Calculations on Er2Mo4Mn3B6 [R-3m] with DFT (r2SCAN) yield a formation energy of -0.46 eV/atom.